First-principles data

At the DFT-PBEsol level, the neutral In vacancy (V_{In}) (2-fold site) in tetragonal In5ZnRh2 (#84) (32-atom cell) shows a density of states N(E) averaged over approximately E_F ± 0.4 eV of 0.385 states/eV per atom.

At the DFT (r2SCAN) level, a neutral Sn vacancy (7-fold site) in Pt3Sn4 (R-3m) (28-atom cell) shows a density of states N(E) averaged over approximately E_F ± 0.4 eV of 0.329 states/eV per atom.

According to r2SCAN+SOC, Hg substituting for Au (Hg_{Au}) in cubic InAuNi4 (#216) (1 in 4) (remark: not the ground state; doubtful) has a density of states N(E) averaged over approximately E_F ± 0.4 eV of 1.014 states/eV per atom.

According to DFT (r2SCAN), monoclinic Pb5Sn3Ca4Eu2 (#5) has a density of states N(E) averaged over approximately E_F ± 0.4 eV of 0.815 states/eV per atom, an electron spin polarization in an energy window around E_F of 48.81 %, a highest spin magnetic moment among all atomic sites of 6.970 μ_B and a mixing enthalpy with respect to Immm EuCa2Sn4 and Immm EuCa2Pb4 of 3.420 meV per atom.